DFT results

r²SCAN gives AuMg5Pd6 (Immm) (remark: metallic, and in good metals electrons carry most of the heat) a B/G of 2.46, a longitudinal speed of sound of 4.60 km s⁻¹, a transverse speed of sound of 2.36 km s⁻¹, a Debye sound velocity v_D of 2.65 km s⁻¹, a T_D of 315 K and a minimum phonon thermal conductivity of 0.83 W/mK.

r²SCAN predicts that Pd2Pt5Al (Pbam) has a DOS at the Fermi level of 1.14 per eV per atom.

r²SCAN gives Co3Ni2Ir2 (C2/m) a total magnetic moment per atom of 1.20 Bohr magnetons per atom.

r²SCAN gives Ag2BiS3 (P-1) a ρ × λ (worst axis) of 67.0 ×10⁻¹⁶ Ω m².

r²SCAN predicts that TlP3O9 (Cc) has an electron effective mass along a direction 19° from [100] of 0.86 m_0, an electron mass 19° off the ab-plane normal of 1.1 m_0 and an electron effective mass along b of 1.3 m_0.

r2SCAN+U gives FeLi4O7Si2 (Cc) a Curie-Weiss temperature θ_CW of -0.48 K.

r2SCAN+rVV10 gives BaCaSb (P4/nmm) a magnetic moment on the barium atom of 0.16 μ_B and a magnetic moment on the calcium atom of 0.20 μ_B.

r²SCAN gives InO4Sb (P2_1/c) a ΔE_hull of 0.0 meV per atom, a cohesive energy (E_coh) of 4.44 eV/atom, a mass per unit volume of 6.81 g cm⁻³ and an energy of formation including the spin-orbit interaction of -1.715 eV/atom. As measured, InO4Sb (monoclinic) has a density of 6.89 g/cm³.